DFT results

Calculations on Si on the Al site at the (101)[010] symmetric tilt grain boundary in θ-CuAl$_2$ (X_Al substitutional at the GB, distance to GB plane 2.4 Å, one X atom per 0.92 nm²) with r²SCAN (remark: not checked against measurements; a lower structure of the clean boundary exists) yield a segregation energy relative to a substitutional site in bulk CuAl$_2$ (negative = favorable segregation) of -0.02 eV.